crystal & system & functional & remark & result \\
\hline
hydroxylated α-cristobalite SiO2(101) with 4.9 single silanols per nm² & reaction O-Ru(C5H5)(CO)2* + H2O → O-Ru(OH)(CO)2* + CpH (co-reactant's ligand exchange; following O-H* + RuCpEt(CO)2 → O-Ru(C5H5)(CO)2* + C2H6; the grafted Ru is bonded to one O of the surface), 1.63 nm² simulation cell & HSE06-D3(BJ)//r2SCAN+rVV10 & not checked against measurements & reactant adsorption energy (negative if bound) -0.66 eV; energy of the separated products relative to the separated reactants 2.46 eV; reaction energy at the most stable site found, from separated reactants to separated products 1.60 eV; energy change from separated reactants to products still adsorbed on the surface 0.85 eV; product desorption energy 1.62 eV \\
H-covered Ge(110) & reaction SnCl2(g) + H* → SnHCl2* (insertion in a surface bond) at a surface Ge atom, 1.36 nm² cell & RPBE//r2SCAN+rVV10 & not checked against measurements & reactant adsorption energy (negative if bound) -0.01 eV; reaction energy relative to the separated reactants 0.22 eV \\
bare silicon (001) wafer surface, 2×1 reconstructed & reaction Si2H6(g) → Si2H5* + H* (dissociative adsorption; Si2H5 goes to the Sb atom and H to the Si atom) at the two atoms of one dimer (bare Si and bare Sb), 2.36 nm² simulation cell & r2SCAN+rVV10 & not checked against measurements & reactant adsorption energy (negative if bound) -0.63 eV; energy change from the separated reactants to the product, at the best site located -1.03 eV \\
bare monoclinic ZrO2(-111) & etch step CCl4(g) → CCl3 (near the surface, with no covalent bond to it) + Cl (on 1 Zr), where the CCl3 is held as a cation (CCl4 breaking its C-Cl bond), 1.33 nm² cell & r2SCAN+rVV10 & not checked against measurements & reactant adsorption energy before reaction (negative means binding) -0.81 eV; reaction energy from the separated reactants to the product 0.13 eV \\
Cl-terminated Si(100)-(2×1) (one Cl per dimer atom) & etch step (*O)(*Si)(*SiCl)SiCl + Cl2(g) → (*O)(*Si)SiCl2 + *SiCl2 (Cl2 breaking the Si-Si dimer bond; O inserted in one of its back bonds), lateral cell size: 1.18 nm² & rev-vdW-DF2//r2SCAN+rVV10 & not checked against measurements & E_ads of the reactant (negative if bound) -0.21 eV \\
Cl-covered Si(001)-2×1 & reaction SiCl2(g) + Cl* → SiCl3* (insertion in a surface bond) at a surface Ge atom next to Si, 2.36 nm² simulation cell & RPBE//r2SCAN+rVV10 & not checked against measurements & reactant adsorption energy (negative if bound) 0.15 eV; reaction energy relative to the separated reactants -0.64 eV \\
fluorine-passivated α-Al2O3(0001) with 15.3 fluorine atoms per nm² & ligand transfer F* + HCOOH → HCOO* + HF, which hands HCOO to a top Al atom (originally bonded to 3 O and 3 F), in-plane supercell area: 1.37 nm2 & ωB97M-V//r2SCAN+rVV10 & not checked against measurements & reactant adsorption energy before reaction (negative means binding) -0.27 eV \\
F-terminated m-HfO2(-111) (18.3 F nm⁻²) & ligand transfer F* + Ga(CH3)3 → CH3* + GaF(CH3)2, which hands CH3 to a top Hf atom (originally bonded to 5 F and 3 O), in-plane supercell area: 1.31 nm2 & r2SCAN+rVV10 & not checked against measurements; the starting site has a lower form; the surface is metastable, as it has a lower form & reactant adsorption energy before reaction (negative means binding) -0.58 eV; ΔE (separated reactants → separated products) 1.00 eV; reaction energy with products still adsorbed, relative to the separated reactants 0.00 eV; E_des of the gaseous product 1.00 eV \\